First-principles data

Within HSE06 on r2SCAN geometries, a Ga atom (bonded to 4 O; 2.83 Å from the defect) at an O vacancy holding one H (charge +1; as H on metal; the missing O was bonded to 2 Ga and 1 Zn; nearest metals Ga at 1.6 Å, Zn at 2.3 Å, Ga at 2.8 Å, Ga at 2.8 Å and Ga at 3.2 Å) in non-crystalline Ga-Zn oxide of metal composition Ga:Zn = 5:1 (remark: such values missed their lab check; a learned potential made the glass) is found to have a quadrupole coupling C_Q of ⁷¹Ga of 14.7 MHz.

Within HSE06 on r2SCAN geometries, a Ga atom (bonded to 4 O; 2.36 Å from the defect) at interstitial H (charge -1; as a hydroxyl; nearest metals Zn at 2.4 Å, Ga at 2.4 Å, Ga at 2.4 Å, Ga at 2.5 Å and Ga at 2.7 Å) in amorphous phase of In-Ga-Zn-O with 1:4:1 cation stoichiometry (remark: such values missed their lab check; a learned potential made the glass; metals trap two of the electrons, and in HSE06 such forms are almost never as stable as charge +1; includes a lasting rearrangement of the glass) is found to have a quadrupole coupling C_Q of ⁷¹Ga of -17.9 MHz.

Within r2SCAN with semicore states, a Ga atom (bonded to 6 O at 1.88 to 2.31 Å) in amorphous In-Ga-Zn oxide (In:Ga:Zn = 3:2:1) (defect-free, quenched sample 6) (remark: such values missed their lab check; a learned potential made the glass) is found to have a quadrupole coupling C_Q of ⁷¹Ga of -27.2 MHz.

A Ga atom (bonded to 4 O at 1.82 to 1.92 Å) in non-crystalline In-Ga oxide of metal composition In:Ga = 2:1 (defect-free, quenched sample 7) was studied in LAK on r2SCAN geometries (remark: such values missed their lab check; a learned potential made the glass), where its quadrupole coupling C_Q of ⁷¹Ga equals 22.6 MHz.

Within HSE06 on r2SCAN geometries, a Ga atom (neighbours O at 1.82, 1.84, 1.88 and 1.89 Å; nearest metal Zn at 3.11 Å; 2.24 Å from the defect) at interstitial H (charge +1; as a hydroxyl; nearest metals Ga at 2.2 Å, Zn at 2.4 Å, Zn at 2.4 Å, Zn at 2.5 Å and In at 2.7 Å) in amorphous InGaZnO4 (cooled at 3 K/ps) (remark: such values missed their lab check; a learned potential made the glass) is found to have a quadrupole coupling C_Q of ⁷¹Ga of 17.0 MHz and a field-gradient asymmetry η of 0.40.

A Ga atom (bonded to 4 O; 3.85 Å from the defect) at an O vacancy holding one H (charge -1; as H on metal; the missing O was bonded to 1 In and 2 Ga; nearest metals In at 1.9 Å, Ga at 2.0 Å, Ga at 2.8 Å, Ga at 3.5 Å and Ga at 3.6 Å) in non-crystalline In-Ga oxide of metal composition In:Ga = 1:5 was studied in LAK on r2SCAN geometries (remark: such values missed their lab check; a learned potential made the glass; it may ionize in a larger cell; metals trap two of the electrons, and in HSE06 such forms are almost never as stable as charge +1), where its quadrupole coupling C_Q of ⁷¹Ga equals -11.8 MHz.

Within HSE06 on r2SCAN geometries, a Ga atom (bonded to 4 O; 3.64 Å from the defect) at interstitial H (charge -1; as a hydroxyl; nearest metals Ga at 2.2 Å, Ga at 2.2 Å, Zn at 2.4 Å, Ga at 2.9 Å and Ga at 3.1 Å) in non-crystalline Ga-Zn oxide of metal composition Ga:Zn = 2:1 (remark: such values missed their lab check; a learned potential made the glass; metals trap two of the electrons) is found to have a quadrupole coupling C_Q of ⁷¹Ga of 20.2 MHz.

Within HSE06 on r2SCAN geometries, a Ga atom (bonded to 4 O; 2.98 Å from the defect) at an O vacancy (charge +2; the missing O was bonded to 2 Ga and 1 Zn; nearest metals Ga at 3.0 Å, Zn at 3.0 Å, Ga at 3.0 Å, Ga at 3.0 Å and Ga at 3.7 Å) in non-crystalline Ga-Zn oxide of metal composition Ga:Zn = 1:1 (remark: such values missed their lab check; a learned potential made the glass; includes a lasting rearrangement of the glass) is found to have a quadrupole coupling C_Q of ⁷¹Ga of 16.6 MHz.